Ti3PdPt2Sn3 intermetallic (P3m1, #156) was studied in r²SCAN, where its cell volume per atom equals 19.7 A^3/atom.

NaMgFeF6 (Pmma) was studied in r2SCAN+U, where its magnetic moment per atom equals 0.00 μB per atom.

Within r2SCAN+rVV10, barium gadolinium copper telluride (BaGdCuTe3) (Cmcm, #63) is found to have a B_0 of 41 GPa.

Within HSE, manganese trichloride (R-3c, #167) is found to have a calculated E_g (direct) of 0.37 eV.

Within r²SCAN, sodium copper phosphide (Na2CuP) (Cmcm, #63) is found to have a D_calc of 3.01 g cm⁻³, a formation energy ΔE_cp relative to the most competing phases of -37 meV per atom and a cohesive energy (E_coh) of 2.83 eV atom⁻¹.

neodymium ruthenium silicide (NdRuSi2) (P21/m, #11) was studied in GGA-PBE, where its D_calc equals 6.71 g cm⁻³, its formation energy ΔE_cp relative to the most competing phases equals -18 meV per atom and its D(E_F) equals 0.44 per eV per atom.

Y2NI2F (Pccm, #49) was studied in vdW-DF3-opt2, where its D_calc equals 5.37 g cm⁻³.

Y4UIr intermetallic (P4/mcc, #124) was studied in GGA-PBE, where its magnetic moment per atom equals 0.00 μB per atom.